NiTi in P21/m, monoclinic, -4.5% biaxial strain in the (010) plane, other dimensions held
functional: DFT-PBE
mean distance to the nearest neighbour: 2.418 Å
shortest distance from Ni to its first shell of neighbours: 2.418 Å
longest distance from Ni to its first shell of neighbours: 2.795 Å

NbSeS in P-3m1, trigonal, on the lattice of MoSeS
functional: r2SCAN+D3(BJ)
mean distance to the nearest neighbour: 2.501 Å
mean distance from the Nb site to its 6 nearest neighbours: 2.501 Å